First-principles data

NiSi(BO3)2 in R-3, rhombohedral
functional: r²SCAN+U
bulk modulus K: 207 GPa

ordered Ta0.1875Nb0.8125 in Amm2, orthorhombic
functional: r2SCAN
bulk modulus K: 180 GPa

Mg7In2 in P-31m
functional: r2SCAN
bulk modulus K: 43 GPa

Na4Ni7(PO4)6 in Cm, monoclinic
functional: r²SCAN+U
bulk modulus K: 88 GPa

V4Pd in Fmmm, orthorhombic
functional: r2SCAN
bulk modulus K: 199 GPa

MgZr2Rh3 in Cmmm
functional: r2SCAN
bulk modulus K: 161 GPa

BaIn2O4 in Pnma, orthorhombic
functional: r2SCAN
bulk modulus K: 139 GPa

ScPd2Pt in P4/mmm
functional: r2SCAN
bulk modulus K: 178 GPa

Sc11Ge10 in I4/mmm, tetragonal
functional: r2SCAN
bulk modulus K: 92 GPa

ZrTaN in P4/nmm, tetragonal
functional: r2SCAN
bulk modulus K: 225 GPa

LaMgZnIn2 in I-4m2, tetragonal
functional: r2SCAN
bulk modulus K: 58 GPa

CaMg6Ag4 in P-6m2, hexagonal
functional: r2SCAN
bulk modulus K: 52 GPa

cubic NiP2
functional: r2SCAN
bulk modulus K: 157 GPa

Y3Mg3CuAgGa in P-6, hexagonal
functional: r2SCAN
bulk modulus K: 63 GPa

BaRhCuZn in R3m, rhombohedral
functional: r2SCAN
bulk modulus K: 61 GPa

Cs2Rb2IrO4 in C2/m, monoclinic
functional: r2SCAN
bulk modulus K: 28 GPa

Ti5Nb2Au in I4/mmm, tetragonal
functional: r2SCAN
bulk modulus K: 135 GPa

LaHfRh in P4/nmm
functional: r2SCAN
bulk modulus K: 91 GPa

La2TaIr4Ge3 in P-4m2, tetragonal
functional: r2SCAN
bulk modulus K: 165 GPa

FeCoB in Pmma, orthorhombic
functional: r2SCAN
bulk modulus K: 251 GPa

BaLaGa3O7 in Cmm2
functional: r2SCAN
bulk modulus K: 105 GPa

Ti4Rh3Cu4 in Immm, orthorhombic
functional: r2SCAN
bulk modulus K: 181 GPa

AgAlCr4Te8 in F-43m, cubic
functional: r²SCAN+rVV10
bulk modulus K: 59 GPa

Sc6Mg5Ga in Cmmm, orthorhombic
functional: r2SCAN
bulk modulus K: 56 GPa

ScTa4B6 in Cmmm
functional: r2SCAN
bulk modulus K: 276 GPa

SrVSi2O6 in C2/c, monoclinic
functional: r²SCAN+U
bulk modulus K: 123 GPa

Ca2Pd21Si6 in Fm-3m, cubic
functional: r2SCAN
bulk modulus K: 157 GPa

Ag6Zn5Al in Cmmm, orthorhombic
functional: r2SCAN
bulk modulus K: 109 GPa

Zr5CoPb3 in P6_3/mcm, hexagonal
functional: r2SCAN
bulk modulus K: 106 GPa

Pb15TiO17 in Pmm2
functional: r²SCAN+rVV10
bulk modulus K: 39 GPa

LuRuB2 in Pnma, orthorhombic
functional: r2SCAN
bulk modulus K: 206 GPa

ilmenite-type TlSbO3
functional: r²SCAN+rVV10
bulk modulus K: 44 GPa